First-principles data

triclinic CuSe4S2Br2 (P-1) by HSE => theoretical least direct gap 1.41 eV